DFT results

NbScP (space group Pnma) was studied in DFT-PBEsol, where its heat of formation equals -1.1 eV per atom.
Hg_i⁰ in Zn5Hg2Se2Te5 (space group P1) (28-atom cell) was studied in DFT (LDA), where its computed max. energy gap near EF equals 0.404 eV and its computed E_gap (HOMO-LUMO) equals 0.404 eV.
NbCaBa2O6 (space group C2/m) was studied in MACE-MPA-0 (machine-learned potential), where its heat of formation equals -2.8 eV per atom.
Within WC+U, F substituting for O (site 1 of 3) in Mg3MnO4 (space group Pmmm) (1 in 16) (remark: doubtful) is found to have a net magnetic moment of the simulation cell (spin only) of 0.000 μB and a maximum site-projected spin moment of 4.458 μB.
The (010) face of Al4CuRu4Nb (space group Amm2) (8.4 Å film) was studied in DFT-HSE06, where its work function Φ equals 4.7 eV.
A two-dimensional crystal of Bi2Sb2STe5 (space group Cm) (2 layers) was studied in DFT (LDA), where its EA equals 4.7 eV.
Fe substituting for Se (site 1 of 2) in β-SeO2 (space group Pmc21) (12.5% Fe) was studied in DFT (LDA), where its computed max. energy gap near EF equals 0.982 eV and its computed E_gap (HOMO-LUMO) equals 0.000 eV.
The (110) surface of Ru2Al3 (space group I4/mmm) (8.7 Å film) was studied in DFT-PBEsol, where its work function Φ equals 4.7 eV.